First-principles data

Formula; Symmetry; Method; Remark; net spin moment [Bohr magnetons per atom]
AgGaP2S6; P2/c, No. 13; r2SCAN+rVV10; -; 0.00
MgAl3ZrN5; R3m, No. 160; r²SCAN; -; 0.00
ScCd3; Pm-3m, No. 221; r²SCAN; -; 0.00
Ca2Zr3O8; Pm, No. 6; r²SCAN; -; 0.00
HoCu2Si2; I4/mmm, No. 139; r²SCAN; 4f moments left out; 0.00
Li5BeZnGe2; P3m1, No. 156; r²SCAN; -; 0.00
Sc3AuO; Pm-3m, No. 221; PBE; -; 0.00
AuIn2; P-3m1, No. 164; PBE; -; 0.00
Sc3CNCl2; R3m, No. 160; r2SCAN+rVV10; -; 0.00
RbGa3; I-4m2; PBE; -; 0.00
Eu2IBrF2; Pmma, No. 51; r2SCAN+rVV10; -; 2.33
Eu2TiWO6; Fm-3m; r²SCAN; the magnetic order is undecided; 1.37